Computed values

crystal  space group  theory  result
LaRhBi$_2$ intermetallic  I4/mmm, tetragonal  r2SCAN+rVV10  plasma frequency ω$_p$ 3.48 eV; root-mean-square Fermi velocity 4.43 ×10⁵ m/s; ρλ 20.5 ×10⁻¹⁶ Ω m²; smallest principal plasma frequency 2.43 eV; maximum plasma energy ħω_p 3.91 eV; product of resistivity and electron mean free path along the most favourable axis 16.8 ×10⁻¹⁶ Ω m²
C9H12N4O  P21  r2SCAN+rVV10  effective mass of electrons 5.30 m_0
Ba$_2$CuAlF$_9$ (barium copper aluminum fluoride)  P2$_1$, monoclinic  HSE06  size of the largest magnetic moment inside any copper atomic sphere 0.82 μB
LaPdGe  P-6m2  r²SCAN  density of electronic states at ε$_F$ 0.66 per eV per atom
BCCa$_3$Cl$_2$N  Pnma, orthorhombic  r²SCAN  hole effective mass along b 1.0 m_0; m$_h$* along c 3.9 m_0; effective hole mass parallel to a 12 m_0
Cd2ZnAsI3  Pm  r2SCAN+rVV10  average Bader charge of Cd 0.66 e; average Bader charge of Zn 0.73 e; average Bader charge of As -0.72 e; average Bader charge of I -0.45 e
C$_5$H$_5$Cl$_2$CuNO  P2$_1$/c, monoclinic  r2SCAN+rVV10  46 component of the elastic stiffness tensor in Voigt notation -6.2 GPa
YFeRuGe2  I-4m2  r²SCAN  relative change in magnetic moment per unit volumetric strain, (dM/M)/(dV/V) 0.65; bulk modulus under hydrostatic loading 134 GPa
AgBr$_6$NaSb  P312, trigonal  r2SCAN+rVV10  worst-axis ρ$_{0λ}$ 83.1 ×10⁻¹⁶ Ω m²; spin polarization P of the electric current -24 %
CaSc$_3$Ag$_4$ intermetallic  P4/mmm, tetragonal  r²SCAN  Im ε$_{inter}$ at ħω = 0.5 eV 60; Im ε$_{inter}$ at ħω = 0.75 eV 18; Im ε$_{inter}$ at ħω = 1 eV 10; Im ε$_{inter}$ at ħω = 1.25 eV 6.2; Im ε$_{inter}$ at ħω = 1.5 eV 6.4; Im ε$_{inter}$ at ħω = 2 eV 8.0
Sc$_3$Fe intermetallic  Pnma, orthorhombic  r²SCAN  density of electronic states at ε$_F$ 0.55 per eV per atom
iron tetrapolyvanadate  P2$_1$/c, monoclinic  r2SCAN+U  largest sphere-integrated spin magnetisation 4.00 μB; altermagnetic stabilisation energy, min E$_{other}$ − min E$_{AM}$ -3.5 meV per magnetic atom